1. Sc3PdGaSn (I4/mmm): HSE density of states within about 0.4 eV of the Fermi level 0.546 states/eV per atom, energy of mixing from Sc3PdGa2 and Sc3PdSn2 in the P4/mmm structure 21.59 meV/atom